Calculated properties

[r2SCAN] MgPb5 (Cmcm): theoretical band gap = 0.00 eV
[PBE+D3] P₂O₂F₄ (P1̄): net spin moment = 0.00 μB per atom
[r2SCAN+rVV10] cesium lead chloride (I4/mcm): crystallographic density Dx = 4.28 g/cm³, decomposition energy (negative if stable) = 12 meV/atom, cohesive energy (E_coh) = 3.39 eV atom⁻¹; vs measured: CsPbCl3 (cubic perovskite, Pm-3m): density = 4.168 g/cm³ (323 K, X-ray)
[r2SCAN] PuNbC₂ (I4₁/amd): net spin moment = 0.00 μB per atom
[r2SCAN] YCuMgTe₃ (R3m): net spin moment = 0.00 μB per atom
[r2SCAN] AcPd2 (I41/amd): enthalpy of formation = -0.79 eV atom⁻¹
[r2SCAN] Hf3Ni2Ru3B2 (P2/m): theoretical band gap = 0.00 eV
[r2SCAN+rVV10] SrIn₂AsP (P3̄m1): net spin moment = 0.00 μB per atom
[LDA] Sr₄GeO₆ (R3̄c), compare: mixture: volume in the local-density approximation = 13.78 A^3/atom, LDA formation energy = -2.881 eV atom⁻¹
[r2SCAN] USc₂Rh₅B₂ (P4/mbm): enthalpy of formation = -0.76 eV atom⁻¹
[r2SCAN+rVV10] Gd₂SnBr₂ (P3̄m1): atomic volume = 31.7 A^3/atom
[PBE] rock-salt lanthanum nitride: net spin moment = 0.00 μB per atom
[r2SCAN] AgAl₅S₈ (R3̄m): enthalpy of formation = -1.05 eV atom⁻¹
[r2SCAN] Nb3Co2Ga (Fd-3m): largest site-resolved magnetic moment = 1.41 μ_B, spontaneous magnetization = 0.38 T, spin polarization ratio at the Fermi energy (absolute value) = 33 %, energetic preference for ferromagnetism over the lowest-lying alternative ordering = 5 meV per magnetic atom
[r2SCAN+U] MnPdF6 (R-3): enthalpy of formation = -2.14 eV atom⁻¹
[the learned potential PET-MAD, at its own relaxed structure and not DFT's] SrRu2Si2C (P4/mmm): MLIP-optimized volume = 15.33 A^3/atom, MLIP formation energy of the MLIP-relaxed structure = -0.323 eV atom⁻¹, ML-predicted energy above hull at the ML-relaxed geometry = 295 meV/atom